When Ag replacing Sn in rutile SnO<sub>2</sub> (charge 0, spin 1/2, about C2h symmetry, nucleus: Sn with 6 O at 2.05 to 2.09 Å, 3.71 Å from the atom with the most spin, mean of 2 alike) is calculated with r2SCAN on HSE06 geometries (remark: the isotropic part lacks core polarization), the isotropic ¹¹⁹Sn hyperfine coupling constant A<sub>iso</sub> is 6.67 MHz and the anisotropic part (A∥ − a)/2 of the ¹¹⁹Sn hyperfine interaction is -1.10 MHz.

We ran PBEsol on HSE06 geometries on Sn on Hf's site next to Ti on Hf's site in monoclinic HfO2 (space group P21/c) (charge -1, spin 1/2, about C1 symmetry, nucleus: Sn with 6 O at 2.02 to 2.20 Å, part of the defect, 3.18 Å from the atom with the most spin) (remark: the isotropic part lacks core polarization) and found that its isotropic ¹¹⁹Sn hyperfine coupling constant A<sub>iso</sub> is -2148 MHz and its anisotropic part (A∥ − a)/2 of the ¹¹⁹Sn hyperfine interaction is -0.49 MHz.